Calculated properties

r²SCAN+rVV10 run on isolated W adatom on Zn(0001) finished: distance to the nearest Zn atom (at the easiest hop's saddle) = 2.58 Å, height above the clean surface's outermost atom (at the easiest hop's saddle) = 1.95 Å, Bader charge (at the easiest hop's saddle) = 0.01 e, magnitude of its Hirshfeld spin moment (at the easiest hop's saddle) = 3.43 μB